Computed values

When CuRe2Co3Si3 (#38) is calculated with r2SCAN meta-GGA, the mean distance from Cu to its 15 nearest neighbours is 2.753 Å.